First-principles data

- surface reaction Ti(NH₂)F₃(ads) → Ti(HF)(NH)F₂(ads) on TiN(100) with N/Ti termination: r2SCAN+rVV10//rev-vdW-DF2 (remark: this method puts whole depositions too far uphill) reaction energy with each species adsorbed separately 2.66 eV
- otherwise clean Si0.5Ge0.5(001)-2×1, strained to the lattice of Si (−2.0%), reaction BH* → B* + H* (decomposition of an adsorbed fragment; the group's H moves to a surface Ge atom that is bonded to its site) bridging neighbouring atoms of two dimers in one row (Si and Si), 2.36 nm² cell: rev-vdW-DF2//r2SCAN+rVV10 (remark: not checked against measurements; one random arrangement of the alloy; the reference surface relaxed to a lower form; the surface rearranged as it relaxed) reaction energy 0.70 eV
- the reaction Al(CH3CH(CH2)CH3)(CH2CHCH2)* → Al(CH2CHCH2)* + CH3CH(CH2)CH3* on Al/Ni-terminated NiAl(110): r2SCAN+rVV10//rev-vdW-DF2 (remark: this method puts whole depositions too far uphill) reaction energy with each species adsorbed separately 0.49 eV
- MoSi₂(101̄1) surface reaction MoOCl* → MoO* + Cl* (hexagonal crystal structure, Si-terminated slab): r2SCAN+rVV10//rev-vdW-DF2 (remark: this method puts whole depositions too far uphill) reaction energy with each species adsorbed separately 0.24 eV
- loss of one I atom from adsorbed SiI₂ to the surface, forming SiI* and I*, on Si-terminated TiSi₂ (C54) (111): r2SCAN+rVV10//rev-vdW-DF2 (remark: not checked against measurements) reaction energy with each species adsorbed separately -0.12 eV
- I atom transfer from adsorbed SiFI to the Si-terminated (112) surface of tetragonal WSi₂, leaving SiF*: RPBE//rev-vdW-DF2 (remark: not checked against measurements; the surface itself rearranges) reaction energy with each species adsorbed separately -0.28 eV
- bare ruthenium(0001), reaction [C2F3O2]* + HfCl4 → Cl* + [C2F3O2]HfCl3* at a full inhibitor layer of CF3COOH (bound by CF3COOH → C2O2F3* + ½ H2; 6.3 per nm²), cell footprint 1.57 nm²: r2SCAN+rVV10 (remark: not checked against measurements) energy of the adsorbed products relative to the separated reactants -0.80 eV
- a-SiCN:H (21 at.% H, Si₄₆N₃₂C₂₆H₂₈), reaction Si-H + NH3 → Si-NH2 + H2 of one molecule with one Si-H bond, one representative site: d(Si–H) = 1.49 Å, attacked Si neighbors 1 H + 1 N + 2 C, leaving H neighbors 1 Si: r2SCAN on r2SCAN+rVV10 geometries (remark: the same calculation in r2SCAN+rVV10 missed its lab check on reaction energies; the glass is a bond-switching model; other bonds change too; this glass's gap and easiest reactions may be those of defects) ΔE_r (free gas + empty glass → reacted glass + free gaseous byproduct, < 0 if favorable) 0.05 eV